- clean NiSi(010) surface (indexed in Pnma with b as the shortest axis), surface Si atom (bonded to 4 Ni, and to In of the adsorbate; level with the adsorbate-free surface's top heavy atom; one of 2 alike) beside reacted InMe3 (split into CH3In (on Ni and Si) and 2 × CH3 (on Si)), at a coverage of 0.89/nm²: r²SCAN+rVV10 (remark: the thin slab distorts; the surface is metastable, as it has a lower form; other products may be lower) shortest bond length Si-Ni 2.27 Å, longest bond length Si-Ni 2.44 Å, bond length Si-In (to the adsorbate) 2.70 Å